Calculated properties

Formula & Symmetry & Method & Remark & Fermi velocity averaged over the Fermi surface [10⁵ m/s] \\
\hline
Sc2RuNi & P4/mmm & BEEF-vdW & doubtful & 3.768 \\
BiMg$_2$Pd & No. 123 & hybrid DFT (HSE06) & doubtful & 9.121 \\